[DFT (PBEsol)] cubic VRu2Ga (space group No. 225): volume = 13 Å³/atom
[r2SCAN+rVV10] trigonal GaSbSSe2 (space group No. 156) (remark: doubtful: the gap is so narrow that the bands may be crossed or inverted): calculated band gap = 0.1 eV
[r2SCAN+SOC] monoclinic ZnWO4, uniaxially strained by +1% along [010]: calculated smallest direct gap = 3.329 eV
[BEEF-vdW] orthorhombic Mn2InP2 (space group No. 65), constrained to the Mn2InB2 lattice: density of states within about 0.2 eV of the Fermi level = 0.550 states/eV per atom